DFT results

band alignment (HSE06, as a correction to r2SCAN) gives the (110) face of V2AgTlO6 (space group C2/c) a ΔEc vs cubic SiC (HSE06) of 0.12 eV, a HSE06 valence band offset (hole barrier) from cubic SiC of 1.55 eV and a HSE06 limiting barrier height for carriers from cubic SiC at the most stable facet of 0.12 eV.